Calculated properties

fourth intermediate in the aqueous cleavage of the Si-O bond of SiF2-O in the ring SiF2O(SiH2O) (a cluster model of strained SiO2) by H3PO4, 3 further explicit waters, etchant at 1 mol/L, associative path; at this point: adduct by B3LYP-D4/C-PCM => r(Si–O_leaving) 1.924 angstrom
intermediate in the aqueous cleavage of the Si-O bond of SiF-O at a bridgehead of the cage Si(OSiH2O)3SiH (a cluster model of SiO2) by H3PO4, 3 further explicit waters, etchant at 1 mol/L, associative path; at this point: adduct by B3LYP-D4/C-PCM => r(Si–O_leaving) 1.674 angstrom